First-principles data

With r2SCAN meta-GGA, we obtain for a complex of antisite Si on the N sublattice and a Hf dopant on a Si site in beta-Si3N4 (in its lowest form at each charge) (remark: the pair may not be bound; not checked against measurements) a charge-state transition level (0/-1) referenced to the VBM of 2.81 eV, a linear pressure coefficient of ε(0/-1) − E_VBM of 1 meV/GPa and a d(EC − ET)/dp, 0/-1 level of 14 meV/GPa.
With HISS, we obtain for a C dopant on an O site in o-HfO2 (Pca2_1, no. 29) (on the O site with 4 Hf neighbours at a mean 2.18 Å, net spin 0 μB at charge +4 and 1 μB at charge +3, in a metastable form at charge +4) (remark: it has rearranged away from the named sites; this method missed its lab check) a charge-state transition level (+4/+3) referenced to the VBM of 2.95 eV and a charge-state transition level (+4/+3) under the CBM of 4.02 eV.
Calculations on a C dopant on a La site in hexagonal La2O3 (net spin 1 μB at charge -2 and 2 μB at charge -3, in a metastable form at charge -2) with HISS (remark: one charge is never the lowest (negative U); the same atoms are lower as another defect; this method missed its lab check) yield a charge-state transition level (-2/-3) referenced to the VBM of 4.05 eV and a charge-state transition level (-2/-3) under the CBM of 1.84 eV.
Calculations on a complex of a Sn dopant on a Si site and a S dopant on an O site in alpha-quartz SiO2 (P3_221, no. 154) (net spin 0 μB at charge 0 and 1 μB at charge -1) with HSE06 hybrid DFT yield a charge-state transition level (0/-1) referenced to the VBM of 6.13 eV and a charge-state transition level (0/-1) under the CBM of 1.69 eV.